Computed values

ordered SnS0.75Se0.75Te0.5 [Pm] by PBEsol → volume per atom 26.3 Å³/atom
ZnNiTe2 [P-3m1] by PET-OMat-S (machine-learned potential) → volume per atom 21.0 Å³/atom
luzonite AlGa3As4 [P-43m] by PBE → volume per atom 23.7 Å³/atom
ordered Ga0.4Al0.6As [Imm2] by PBE → volume per atom 23.6 Å³/atom
ordered Mg0.5Zn0.5In2S4 [F-43m] by PBE → volume per atom 22.6 Å³/atom
Mo3CrN4 [P-3m1] by SevenNet-l3i5 (machine-learned potential) → volume per atom 9.9 Å³/atom
HfSnSi2O8 [I-4] by r2SCAN → volume per atom 9.7 Å³/atom
Nb3VC2N2 [P-6m2] by PET-MAD-S 1.6 (machine-learned potential) → volume per atom 12.3 Å³/atom